B3LYP run on monoclinic MgZnGe₂O₄ in Pm (remark: doubtful: it includes the strain energy of another functional's geometry) finished: energy of mixing from MgGeO2 and ZnGeO2 in the Pm structure = 23.83 meV/atom